Task: estimate the GGA-PBEsol result for the band of the O-H stretch of OH bonded to Si (2 modes per cell) at the reacting site after the step Ga-O-H* + HfCl4 → Ga-O-HfCl3* + HCl (earlier: GaMe3 binds at O-H and loses Me as CH4, then H2O replaces the grafted group's Me with OH, releasing CH4 (twice)) on hydroxylated α-cristobalite SiO$_{2}$(101) (single silanols, 4.9 OH/nm²) (cell area 1.6 nm²) (remark: such values missed their lab check in r2SCAN+rVV10; another conformer than in r2SCAN+rVV10; the product may have lower forms).
Answer: harmonic wavenumber (intensity-weighted mean) 3614 cm-1